DFT results

LDA run on CaCo2Mn2Zr (space group Imm2, orthorhombic) finished: density of electronic states g(E) within roughly 0.2 eV on either side of the Fermi level = 1.161 states/eV per atom, electron spin polarization in an energy window around EF = -3.80 %, highest spin moment of any atom = 1.536 μB
LAK run on C3NNb4 (space group Pm-3m, cubic) (remark: doubtful) finished: density of electronic states g(E) within roughly 0.2 eV on either side of the Fermi level = 0.352 states/eV per atom
r2SCAN run on CuGaTe2, 2D form finished: density of electronic states g(E) within roughly 0.2 eV on either side of the Fermi level = 0.583 states/eV per atom
AM05 run on TiVGe2Si2 (space group F222), on the lattice of TiTaGe2Si2 finished: density of electronic states g(E) within roughly 0.2 eV on either side of the Fermi level = 0.381 states/eV per atom